First-principles data

Ca5MnS6 (C2/m) was studied in DFT (r2SCAN), where its magnetic moment equals 0.00 μB/atom.